Computed values

formula	case	method	remark	ΔBE(Al 2p3/2) vs. the substrate peak [eV]
bare, unpassivated amorphous Al₂O₃	surface Al atom (bonded to 3 O, and to Cl of the adsorbate; 0.2 Å below the adsorbate-free surface's top heavy atom) beside reacted HfCl4 (split into Cl3Hf (on Al and O) and Cl (on Al)), adsorption density 0.90 nm⁻²	PBEsol ΔSCF on r2SCAN+rVV10 geometries	its lab check passed, but had no case like this; one small patch, and a learned potential made the glass; other products may be lower	0.54
bare RuAl(110) surface	surface Al atom (bonded to 6 Ru and 2 Al, and to O of the adsorbate; 0.1 Å above the adsorbate-free surface's top heavy atom) beside intact adsorbed HCOOH, adsorption density 1.00 nm⁻²	RPBE ΔSCF on r2SCAN+rVV10 geometries	its lab check passed, but had no case like this; at best metastable, as a reacted form is lower	0.65